First-principles data

1. CdSc2S4 in Fd-3m: an optimally tuned hybrid (PBE-based) tuned short-range exact-exchange mixing parameter 30.9 %, Wannier function spread (tuning orbital) 2.19 Å²
2. Sr<sub>3</sub>Re<sub>2</sub>O<sub>7</sub> in I4/mmm, no. 139: r2SCAN+rVV10 volume per atom 13 Å³ per atom
3. MnBi<sub>2</sub> in I4/mcm, no. 140: PBE net spin moment 1.1 μB per atom
4. Y<sub>6</sub>OsCdZn in Immm, no. 71: r²SCAN volume per atom 27 Å³ per atom